Calculated properties

At the r2SCAN+SOC level, As on the Si site in HfRh4Zn2Si (space group P4/mmm) (site fraction 1/4) (remark: doubtful: it includes the strain energy of another functional's geometry) shows a substitution energy of 1.4 eV.
According to r²SCAN, a neutral Br vacancy in Zn2PBr (space group P-4m2) (32-atom cell) has an average displacement of first-nearest-neighbor atoms away from the defect site of -0.079 angstrom and a maximum host-atom displacement Δr_max of 0.080 angstrom.
At the GGA-PBEsol level, a (1 1 0)-oriented surface of Ca4In2O (space group I41/amd) (8.6 Å thick film) shows a γ_surf of 0.9 J m⁻².
At the HISS level, a (1 1 0)-oriented surface of iron monosilicide (space group Pm-3m) (13.5 Å thick film) (remark: doubtful: it includes the strain energy of another functional's geometry) shows a γ_surf of 2.4 J m⁻².